Simulation summary

wurtzite gallium(III) nitride in P6₃mc, Pt_Ga defect, charge state +1, S = 1, approximately Cs symmetry
functional: PBEsol on HSE06 geometries
remark: the ground state is unsure
summed spin population Σρ(Ga): 0.11 electrons
summed spin population Σρ(N): 1.06 electrons
summed spin population Σρ(Pt): 0.83 electrons